Computed values

- Ta2Mo3 [P4/mmm], (001) slab, 8.0 Å slab: DFT-r2SCAN N(E) within ~0.2 eV of EF 1.463 states/eV per atom
- Ca2Pd2Bi [P4/mbm]: DFT-HSE06 N(E) within ~0.2 eV of EF 0.325 states/eV per atom
- W2CoPt [I4/mmm]: r2SCAN+rVV10 N(E) within ~0.2 eV of EF 0.650 states/eV per atom, avg. Fermi velocity vF 5.011 10⁵ m/s
- MgSc2Fe [P4/mmm], (110) slab, 8.8 Å slab: HSEsol N(E) within ~0.2 eV of EF 0.616 states/eV per atom
- Ba3Au4Cu2 [C2/m], (010) surface, 9.2 Å film: DFT-r2SCAN N(E) within ~0.2 eV of EF 0.333 states/eV per atom
- In4SbTe3 [I4/mmm], (100) surface, 6.1 Å film: r2SCAN+SOC N(E) within ~0.2 eV of EF 0.274 states/eV per atom
- Co4GaSe8 [F-43m], (001) slab, 10.0 Å slab: r2SCAN+rVV10 N(E) within ~0.2 eV of EF 0.415 states/eV per atom
- Nb2IrAl3, slab cut parallel to the (10-10) plane, roughly 9 angstroms thick, using the ordered phase's crystallographic axes, outermost aluminum atoms replaced by copper: DFT-HSE06 N(E) within ~0.2 eV of EF 0.362 states/eV per atom